r²SCAN predicts that a (110)-oriented IrPt₈ surface (I4/mmm, #139) (slab thickness = 5.9 Å) has a density of states within about 0.2 eV of the Fermi level of 1.495 states/eV per atom.
rev-vdW-DF2 predicts that neutral V_Ga (7-fold site) in CaPdGa₁₁ (P1̄, #2) (26-atom supercell, referenced to the pure elements) (remark: doubtful: it includes the strain energy of another functional's geometry) has a formation energy of -0.3 eV.
GGA-PBEsol gives Mg substituting for Mn in MnNi6Sb (P-6m2) (25% Mg) (remark: not the ground state) a density of states within about 0.4 eV of the Fermi level of 1.114 states/eV per atom, a spin polarisation near the Fermi level of 5.42 %, a net spin moment of the cell of 13.78 μB and a largest spin moment on one atom of 3.347 μB.
r²SCAN predicts that neutral V_Ga (4-fold site) in Ca₂ZnGa₃Al₄ (P4̄m2, #115) (30 atoms/cell) has a density of states within about 0.4 eV of the Fermi level of 0.287 states/eV per atom.
WC gives a (100)-oriented ordered Sb₂Se₀.₅Te₂.₅ surface (Imm2, #44) (slab thickness = 6.5 Å) a computed band gap of 0.0 eV.
r²SCAN predicts that a (001)-oriented Au₄Cu₂Zn₃ surface (C2/m, #12) (slab thickness = 17.7 Å) has a mean distance to the nearest neighbour of 2.642 Å, a distance between the film's outermost nuclei of 15.65 Å and a shortest distance between two atoms of 2.621 Å.
GGA-PBEsol predicts that neutral V_In (site 1 of 3) in In₅AlSb₆ (P4̄m2, #115) (24-atom supercell, referenced to the pure elements) (remark: doubtful) has a formation energy of 2.3 eV.
PET-MAD-S 1.6+D3(BJ) (machine-learned potential) predicts that a 2D sheet of As₂Se₃ (P3̄m1, #164) (thickness of 2 layers) has a cleavage energy of 0.4 J/m2.
PBEsol+SOC gives C substituting for N (site 4 of 4) in Ga3AlN4 (R3m) (1 in 16) (remark: doubtful: the moment doesn't fit the electron count, so bands are partly filled on this k-mesh) a net spin moment of the cell of 0.575 μB, a largest spin moment on one atom of 0.163 μB and a largest orbital moment on one atom, in size of 0.000 μB.
GGA-PBEsol predicts that the (110) surface of Pt3Au (Pmmm) (6.9 Å film) has a surface energy of 1.6 J/m2.
r2SCAN+rVV10 gives MnPtSe₃S (Pm, #6) a formation energy of -0.6 eV/atom.
rMS-RPBEl gives neutral Fᵢ in Sn₆GeSi₅ (P3m1, #156) (36-atom supercell, referenced to the pure elements) (remark: doubtful: it includes the strain energy of another functional's geometry) a formation energy of -2.1 eV.
r²SCAN predicts that neutral Snᵢ in Sn₃BiTe₄ (R3̄m, #166) (32 atoms/cell) has a largest shift of a host atom of 1.691 Å.
r²SCAN gives YCuOSe (P4/nmm, #129) a hole mass (harmonic mean over directions) of 0.662 m_e.
HSE gives SrYAu2Zn2 (C2/m) a computed band gap of 0.0 eV.
SevenNet-0 (machine-learned potential) gives ScHfIrCu (F4̄3m, #216) a shear modulus (Hill average) of 16.43 GPa, a Young's modulus (Hill average) of 47.53 GPa, an elastic constant C11 of 154.5 GPa, an elastic constant C12 of 143.0 GPa, an elastic constant C44 of 32.07 GPa and a Poisson's ratio (Hill average) of 0.446.
HSE predicts that a (110)-oriented NaCl-type NpTe surface (slab thickness = 8.6 Å) has a net magnetic moment of 2.3 μB/atom.
MACE-MPA-0 (machine-learned potential) predicts that Hg_Au in LiAuP₂ (C2/m, #12) (site fraction 1/12) has a substitution energy of 0.6 eV.
GGA-PBEsol gives ordered Cu₄Sn₀.₅Ge₀.₅ (P422, #89) a volume of 14 Å³/atom.
GGA-PBEsol gives LaYSc6 (P-6m2) an elastic constant C33 of 96.61 GPa, an elastic constant C44 of 23.95 GPa and a Poisson's ratio (Hill average) of 0.274.
LDA predicts that Ag_Zn (next to 1 Al, 8 Au and 5 Zn) in Au₅Zn₄Al (P4/mmm, #123) (site fraction 1/16) has a density of states within about 0.4 eV of the Fermi level of 0.230 states/eV per atom.
LDA gives Ti_Ag in chalcopyrite AgAlS₂ (site fraction 1/10) a net spin moment of the cell of 2.926 μB and a largest spin moment on one atom of 1.984 μB.
HSE gives the (11-20) surface of CsNiBr3 (P63/mmc) (11.1 Å film) a largest spin moment on one atom of 1.650 μB.
r²SCAN gives Bi_Cu in åkermanite-type Sr₂CuSi₂O₇ (site fraction 1/4) a substitution energy of 0.2 eV.